Simulation summary

Crystal, Symmetry, System, Theory, Remark, Result
GaBNSb, P3m1, +3.6% biaxial strain in the (0001) plane, TM, doubtful, c-axis Drude plasma frequency 1.738 eV; (ρλ)_c 88.78 10⁻¹⁶ Ω m²
alpha-NaFeO2-type SrHfN2, -, -, PET-OMAD-S (machine-learned potential), -, GH 120.0 GPa; E_Hill 289.1 GPa; elastic stiffness coefficient c11 328.0 GPa; elastic stiffness coefficient c12 86.58 GPa; elastic stiffness coefficient c13 72.40 GPa; elastic stiffness coefficient c33 350.8 GPa
boron antimonide, R-3m, -, DFT (LDA), -, calculated electronic band gap 0.00 eV
GeSi11, P-4m2, -, PET-OMat-S (machine-learned potential), without LO-TO splitting, highest-frequency Γ mode without LO–TO splitting 502 1/cm
HfSnPtS6, P3m1, -, optB88-vdW, -, electron effective mass 0.51 m₀
DyWO4, Cmmm, -, PET-OMat-S (machine-learned potential), -, lowest optical-branch frequency at the BZ center (negative for an imaginary mode) -48.30 1/cm
Rh2Bi2SeS, P21, -, DFT (PBEsol), doubtful: the gap is so narrow that the bands may be inverted, electron effective mass 0.38 m₀
Y2Ni2CSi2, C2/m, at 1.5 GPa, DFT (PBEsol), -, lowest optical-branch frequency at the BZ center (negative for an imaginary mode) 131.1 1/cm
V4CoZn, P4/mmm, -, DFT (r2SCAN), -, volume 12.8 Å³ per atom
Pb6HgSTe6, R3m, -, MACE-MPA-0 (machine-learned potential), -, formation enthalpy -0.38 eV per atom
Cu2CdSnTe4, I-42m, -, DFT (PBEsol), -, volume 29.5 Å³ per atom
La2NiGa, R3m, -, DFT (r2SCAN), -, volume 24.8 Å³ per atom